compound & system & theory & remark & result \\
\hline
Al at the Cu(111)/B1-TaN(111) CSL interface (Ta termination) & preferred site, area per solute 0.72 nm², surface cell ratio 13:9, relative rotation 13.9°, residual TaN strain -2.3% / -2.3% & r2SCAN meta-GGA & an idealized interface, with no sites tried inside the TaN; the partner has distorted & distance from the Al solute to the nearest Cu atom 2.42 angstrom; distance from the Al solute to the nearest Ta atom 2.81 angstrom; Bader charge of solute Al 1.46 e; Voronoi cell volume of the Al solute 13.0 Å³ \\
H/Si$_{0.5}$Ge$_{0.5}$(100)-(2×1) with two H per dimer (one on each atom) & band of the Ge-H stretch of GeH bonded to Ge and two Si (one mode per cell) at the reacting site after the step Si-H* + MoO2Cl2 → Si-MoO2Cl* + HCl, 1.2 nm² per periodic cell & DFT (PBEsol) & one random arrangement of the alloy; the product may have lower forms & d$_{avg}$ of the bonds involved in the stretching mode 1.544 angstrom \\